Crystal & Space group & Theory & Remark & Energy relative to the composition-weighted average of Ba$_2$SiS$_4$ and Ba$_2$SnS$_4$ in their P21/m forms [meV/atom] \\
\hline
Ba$_4$SnSiS$_8$ & Pm & MS1 & doubtful: the cell and its end members may not have kept one structure & 7.939 \\